First-principles data

At the ωB97M-V//r2SCAN+rVV10 level, the reaction Ga* + Cl* + NH3(g) → Ga(NH2)* + HCl(g) at a top Ga atom (originally bonded to 3 N and 2 Cl) on GaN (0001) slab carrying 0.75 Cl per top Ga (in-plane supercell area: 1.05 nm2) (remark: not checked against measurements; the polar slab has an unscreened field) shows a reaction energy ΔE for taking up the ligand of 0.15 eV. According to r2SCAN+rVV10//rev-vdW-DF2, the reaction Co(tmeda)Cl2* + SiI3* → Co(tmeda)Cl* + SiClI3* on Si-terminated CoSi2(111) (tmeda: tetramethylethylenediamine) (remark: the same calculation in rev-vdW-DF2 missed its lab check; close to its periodic image, so may depend on the cell's size; the path may rise further; the barrier may be far too high, as the path may not begin at the reactant's lowest pose; only an estimate, as no saddle converged) has an activation energy relative to the separately adsorbed reactants of 1.99 eV. At the TASK on r2SCAN geometries level, rutile GeO2 (P42/mnm) with Nb on 6.25% of the Ge sites (2.2×10²¹ cm⁻³) (periodic array of neutral dopants, at the undoped r2SCAN lattice, no spin-orbit coupling) (remark: not checked against measurements) shows a host-core-aligned shift of the valence band maximum (VBM) with doping of -0.041 eV, a Bloch character retained by the valence band edge of 99 %, a Nb-projected weight of the valence-band edge of 0.1 %, a VBM exchange splitting ΔE_ex (minority − majority) of -0.008 eV, a dopant-induced CB edge shift (host-core reference) of 0.292 eV and a remaining spectral weight at the bottom of the conduction band of 90 %. At the r2SCAN on r2SCAN+rVV10 geometries level, a surface N atom (bonded to 3 Ta, and to W of the adsorbate; 0.7 Å above the adsorbate-free surface's top heavy atom) beside intact adsorbed W(NtBu)2(NMe2)2 on uncovered, distorted (100) face of TaN in its cubic phase (surface coverage 0.65 nm⁻²) (remark: the thin slab distorts; the surface is metastable, as it has a lower form; at best metastable, as a reacted form is lower; a bond of the surface opens) shows a Q_Bader of N (ground state) of -1.45 e and a Bader charge on N in the core-hole state, including the charge of the hole of -1.27 e. At the rev-vdW-DF2 level, the saddle point for O migration into the Si-terminated (011) surface of PtSi (axis setting b < a < c, 1.3 O atoms nm⁻², between the lowest minima in the 0–2.37 Å and 2.37–4.73 Å depth windows) shows a maximum displacement of the host atoms of 0.64 angstrom and a host strain energy E_strain of 1.88 eV. At the G0W0@ωB97X-D3(BJ)//ωB97X-D3(BJ) level, gaseous MoCl3(OtBu) (name: (tert-butoxo)trichloromolybdenum) (remark: not checked against measurements) shows an ionization energy of occupied level 7, counted from the highest, degenerate levels grouped of 12.1 eV, an ionization energy of occupied level 8, counted from the highest, degenerate levels grouped of 12.4 eV, an ionization energy of occupied level 9, counted from the highest, degenerate levels grouped of 12.4 eV, an ionization energy of occupied level 10, counted from the highest, degenerate levels grouped of 12.5 eV, an ionization energy of occupied level 11, counted from the highest, degenerate levels grouped of 12.8 eV and an ionization energy of occupied level 12, counted from the highest, degenerate levels grouped of 13.1 eV. At the binary-encounter-Bethe (BEB) theory on Hartree-Fock orbitals with an ωB97M-V threshold level, gaseous SiMe3(hfac) (name: (hexafluoroacetylacetonato)trimethylsilane) (remark: not checked against measurements) shows an energy of the electron-impact ionisation cross-section maximum of 96 eV. At the PBEsol ΔSCF on r2SCAN+rVV10 geometries level, a surface Al atom (bonded to 3 N and F; 1.8 Å below the adsorbate-free surface's top heavy atom) beside intact adsorbed acetic acid on AlN(0001) with 75% F coverage relative to the top-layer Al sites (surface coverage 1.00 nm⁻²) (remark: its lab check passed, but had no case like this; the slab has an unscreened polarization field; the slab's own field lowers the top's lines by roughly 0.55 eV against the substrate's; a bond of the surface opens) shows an Al 2p3/2 relative binding energy (substrate line set to zero) of 0.84 eV. At the HSE06 on r2SCAN geometries level, an In atom (bonded to 5 O; 3.12 Å from the defect) at interstitial H (charge +1; as a hydroxyl; nearest metals Zn at 2.3 Å, Zn at 2.3 Å, Zn at 2.6 Å, In at 2.6 Å and In at 2.8 Å) in a-In-Zn-O (cation ratio In:Zn = 1:1) (remark: such values missed their lab check, which had only other elements; a learned potential made the glass) shows a ¹¹⁵In C_Q of 301 MHz. According to r2SCAN+rVV10 on rescaled rev-vdW-DF2 geometries, Zr in place of one Co atom 4.1 Å below the Al/Co-terminated CoAl(110) surface (remark: the same calculation in rev-vdW-DF2 missed its lab check on pure metals; the slab may have a lower magnetic state) has an E_f(Zr_Co) vs. solid Zr and FM bulk Co of 3.17 eV. According to rev-vdW-DF2, SiHCl3* → SiHCl2* + Cl* on Ni/Si-terminated NiSi(111) with 6.9 Cl per nm² already adsorbed (periodic surface cell of 1.16 square nanometres) (remark: the layer rearranges into a higher form than its reference, and a lower one may exist) has a Si-Cl bond length in the transition state (breaking bond) of 2.48 angstrom, a ν_imag of the transition state (magnitude, slab frozen) of 111 1/cm, a net Bader charge on the adsorbate in the activated complex of -0.39 e and a ZPVE correction to the forward barrier height of -0.02 eV. According to optB88-vdW//rev-vdW-DF2, BH3 on the Ru(0001) surface at a hexafluoroacetylacetonate precoverage of 1.3 nm⁻² (1.59 nm² cell, hfac: hexafluoroacetylacetonate) (remark: the same calculation in rev-vdW-DF2 missed its lab check on clean surfaces; the clean surface's cell may differ in width) has a coverage-induced change in adsorption energy from the clean surface (positive if weaker) of -0.07 eV. At the LAK on r2SCAN geometries level, a Zn atom (bonded to 5 O; to 4 O without the defect; 2.62 Å from the defect) (the higher in coupling of 2 such) at interstitial H (charge +1; as a hydroxyl; nearest metals Ga at 2.3 Å, Zn at 2.6 Å, Zn at 2.6 Å, Ga at 3.0 Å and Zn at 3.3 Å) in a-Ga-Zn-O (cation ratio Ga:Zn = 2:1) (remark: such values missed their lab check; a learned potential made the glass) shows a ⁶⁷Zn quadrupolar coupling constant C_Q of 34.3 MHz. At the ωB97M-V//ωB97X-D3(BJ) level, the gas-phase dissociative ionization e⁻ + BCl2(NC4H8) → BCl2⁺ + NC4H8 + 2 e⁻ (ligand: pyrrolidino) (remark: not checked against measurements) shows a minimum energy thermochemically required for the reaction at 0 K of 12.67 eV. At the ωB97X-D3(BJ) level, gaseous IrH(Me-amd)(CH3)(CO)2 (Me-amd: N,N'-dimethylacetamidinate) shows a net dipole moment of 3.46 D. According to RPBE on r2SCAN geometries, magnesium diffusing by the vacancy mechanism in zirconium boride ZrB2 (space group P6/mmm) (substitutional on the Zr site, paired with V_Zr) (remark: not checked against measurements; activation energies built on it missed their lab check) has a migration energy in the (001) plane of 5.10 eV, an upper limit on the migration energy for diffusion in all three dimensions of 7.94 eV and a highest saddle-point energy for solute jumps, relative to the most stable solute–vacancy pair of 2.13 eV. At the HSE06 on r2SCAN geometries level, an In atom (bonded to 5 O; 3.81 Å from the defect) at interstitial H (charge -1; as H on metal; nearest metals Zn at 1.7 Å, In at 1.8 Å, In at 2.6 Å, In at 3.3 Å and Ga at 3.7 Å) in In-Ga-Zn oxide (amorphous, 3:2:1 metal atomic ratio) (remark: such values missed their lab check, which had only other elements; a learned potential made the glass; usually not the lowest form at this charge) shows a ¹¹⁵In C_Q of 210 MHz. According to r2SCAN, carbon on the arsenic sublattice at the As-core 90° Shockley partial dislocation in As1 B1 (space group F-43m) (Burgers vector 1/6⟨112⟩, line along ⟨110⟩, glide plane (111), core structure: glide set, with the double-period reconstruction, one defect per 13.5 Å of line) (remark: this method missed its lab check in Si; includes the potential of a charged line, which depends on the cell) has a defect–dislocation binding energy at E_F = E_V + 0.11 eV, positive for attraction of 1.25 eV and a defect–dislocation binding energy at E_F = E_V + 0.54 eV, positive for attraction of 1.25 eV. According to PBEsol, Ge randomly substituted for Ta in Ta (space group Im-3m) (12.0 defects per 100 lattice sites) has a density of 16.1 g/cc and a (V − V_perfect)/V_perfect at equal number of lattice sites (uncertainty ≥ 0.5 pp) of -1.5 %. According to r2SCAN+rVV10, a bilayer of H-WSTe (S-W-Te from the bottom) sliding from AbA BcB to AbA CaC stacking (site order: bottom to top, uppercase = anion) (remark: not checked against measurements; rough, as the gap is nearly or fully closed) has a change in the electrostatic potential step (top vacuum minus bottom vacuum) of 51.3 mV, a switchable out-of-plane polarization P_2D (half the absolute change in dipole per area) of 0.227 pC/m, an interlayer binding energy (in AbA BcB stacking) of 22.96 meV/Å², a ΔE_slide out of the AbA BcB stacking configuration of 22.51 meV per unit cell, a sliding barrier per area (out of AbA BcB stacking) of 2.316 meV/Å² and a sliding barrier E_b from the AbA CaC state of 8.80 meV per unit cell. At the r2SCAN level, a nearest-neighbor Sn(Ga)–Li(Ga) pair in monoclinic Ga2O3 (-1 charge state, on the gallium site with 6 oxygen neighbors between 1.94 and 2.07 Å) shows a QTAIM charge of a single O atom 1.3 Å away from the defect centre of -1.29 e, a QTAIM charge of a single O atom 1.6 Å away from the defect centre of -1.30 e, a QTAIM charge of a single O atom 2.4 Å away from the defect centre of -1.29 e, an average net Bader charge of 2 oxygen atoms at a distance of 2.6 Å from the defect centre of -1.31 e, a QTAIM charge of a single O atom 2.7 Å away from the defect centre of -1.32 e and a QTAIM charge of a single Ga atom 2.8 Å away from the defect centre of 2.00 e. At the ωB97M-V/SMD//B3LYP-D4 level, the aqueous cleavage of the Sn-O bond of Sn(CH3)(OH)2-OSn(OH)2CH3 (a cluster model of a tin-oxo resist) by HF2⁻ with NH4⁺ (3 additional explicit water molecules, 1 M preassociated etchant, incoming ligand binds to the metal first) (remark: this method missed its lab check; the metal has fewer neighbors than in many solids, so may react far more easily than its film; the metal may hold too few waters; ωB97M-V's barriers on metals are below measured ones; forms with a further bridge, which can be much lower, were left out) shows a gas-phase electronic contribution to ΔG‡ at 25 °C of -59.8 kJ/mol, an implicit solvation term in ΔG‡ (25 °C) of 85.9 kJ/mol, a contribution of the zero-point energy change to the free energy of activation at 25 °C of 3.1 kJ/mol, a thermal enthalpy part of the Gibbs energy barrier at 25 °C of -1.7 kJ/mol and an activation entropy term −TΔS‡ at 25 °C of 4.2 kJ/mol. According to ωB97M-V/SMD//B3LYP-D4 with no outer waters, the [Ba(H2O)9]2+ cation in aqueous media (tricapped trigonal prismatic, singlet) has a Ba–OH₂ bond order (Wiberg) of 0.04. According to r2SCAN+rVV10, wurtzite GaN co-doped with Ca (8.33% of cation sites) and Nb (4.17% of cation sites) (zero stress, one Ga42Ca4Nb2N48 SQS supercell, coherent switching path through the planar layered-hexagonal structure) has an average displacement of the anions with respect to the cations of 1.258 angstrom and a path-averaged Z* per anion of -2.98 e. According to PBEsol at r2SCAN's lattice, a nearest-neighbor Ti(In)–N(O) pair in c-In2O3 (charge +3, C1 symmetry, local vibrational mode: the 2nd highest of 2 found about its light atoms, mainly a stretch of Ti-N) (remark: its lab check passed, but had no case like this; may lie within the host's longitudinal optical band) has a harmonic vibrational frequency of 620 1/cm. At the r2SCAN on r2SCAN+rVV10 geometries level, a Cl atom (bonded to Si) of intact adsorbed SiCl4 on OH-terminated m-ZrO2(-111) (4.5 bridging OH nm⁻²) (surface coverage 0.75 nm⁻²) (remark: partly dissociated, with a bond stretched by over 18%; a bond of the surface opens) shows a Q_Bader of Cl (ground state) of -0.74 e, a Bader charge on Cl in the core-hole state, including the charge of the hole of 0.02 e and a gain in QTAIM electron population of the adsorbate due to the core hole (exaggerates the charge transfer) of 0.18. According to r2SCAN, a Ga atom (bonded to 4 O; 2.43 Å from the defect) at an O vacancy holding two H (charge +2; as one H on metal and a hydroxyl; the missing O was bonded to 1 In, 2 Ga and 1 Zn; nearest metals Ga at 1.8 Å, Ga at 2.3 Å, In at 2.4 Å, Zn at 2.8 Å and Ga at 3.4 Å) in In-Ga-Zn oxide (amorphous, 2:3:1 metal atomic ratio) (remark: not checked against measurements; a learned potential made the glass; without the cell's charged background, about 0.2 eV higher per unit of positive charge; with the core hole its sign may differ) has a Ga 1s BE shift (initial state only) vs. mean Ga BE of the defect-free film of 0.09 eV and an initial-state contribution to the Ga 1s binding energy shift, referenced to the same atom with no defect present of 0.67 eV. At the HSE06 level, an Au(Mg) center in magnesium oxide MgO (charge 0, spin 1/2, about D4h symmetry, nucleus: Mg with 6 O at 2.09 to 2.12 Å, 2.99 Å from the atom with the most spin, mean of 4 alike) shows an e²qQ/h for ²⁵Mg of 1.37 MHz, a η of 0.03 and a spin-up minus spin-down electron count in the atom's Voronoi cell of -0.003 electrons. At the ωB97M-V/SMD//B3LYP-D4 level, Si-Si bond oxidation in an aqueous medium with HO2⁻ as the oxidant (silicon represented by a Si(SiH3)F2-SiH3 cluster) (6 additional explicit water molecules, 1 M etchant, stepwise oxidation) (remark: this method missed its lab check) shows a free energy of the pre-reaction complex with respect to the isolated reactants at 25 °C of 10.7 kJ/mol, a free energy of intermediate 1 (adduct) at 25 °C with respect to the separated reactants of 6.9 kJ/mol, a relative Gibbs energy of TS2 (hydrogen transfer, 25 °C, separated reactants as zero) of 14.9 kJ/mol, a Gibbs free energy of the second intermediate (adduct) relative to the separated reactants at 25 °C of -40.6 kJ/mol, a TS3 ΔG relative to infinitely separated reactants, Si-O bond formation, Si-Si bond cleavage, O-O bond cleavage and H transfer, 25 °C of -10.1 kJ/mol and a Gibbs energy ΔG of the post-reactive complex relative to the reactants at infinite separation (25 °C) of -597.6 kJ/mol. According to HSE06 ΔSCF on r2SCAN+rVV10 geometries, a C atom (bonded to 3 H and Pt; one of 2 alike) of intact adsorbed Pt(MeCp)Me3 on clean (-111)-oriented monoclinic HfO2 surface (surface coverage 0.76 nm⁻²) (remark: not checked against measurements) has a core-level C 1s binding-energy shift (relative to C bonded to 3 H and Pt in gaseous Pt(MeCp)Me3) of 0.05 eV. At the harmonic transition-state theory on optB88-vdW//rev-vdW-DF2 level, the reaction OH* → H* + O* on Si-terminated tetragonal WSi2(112) precovered with 14.5 O per nm² (1.24 nm² cell) (remark: the same calculation in rev-vdW-DF2 missed its lab check on clean surfaces' barriers; the surface itself rearranges; the layer rearranges into a higher form than its reference, and a lower one may exist; the layer has a lower arrangement that the search missed; the layer rearranges into a lower form than its reference; may include a further rebuilding of the surface) shows a log10 of the forward rate constant in s⁻¹ at 200 °C of -8.2, a log10 of the forward rate constant in s⁻¹ at 300 °C of -4.6 and a log10 of the forward rate constant in s⁻¹ at 400 °C of -2.1. According to RPBE on r2SCAN geometries, zinc diffusing by the vacancy mechanism in tungsten carbide W2C (space group P-31m) (at a W lattice site with a paired W vacancy, rich limits bounded by the pure elements or by spontaneously forming vacancies, no competing compounds included) (remark: the same calculation in r2SCAN missed its lab check; diffusion in real samples may be far faster) has an activation energy of diffusion with equilibrium vacancies, W-rich of 4.08 eV and an activation energy of diffusion with equilibrium vacancies, C-rich of 4.02 eV.